{"compound": "TlPm(SeO3)2", "space_group": "C2/c, #15", "method": "r2SCAN meta-GGA", "conduction-band density-of-states effective mass [m_e]": 2.1, "CB effective density of states at room temperature [per cm³]": 7.5e+19, "energy distance from the lowest conduction band to the next [eV]": 0.21, "effective hole mass [m_e]": 2.5, "effective hole mass for density of states calculations [m_e]": 6.2, "hole effective density of states (Nv) at room temperature [per cm³]": 3.9e+20}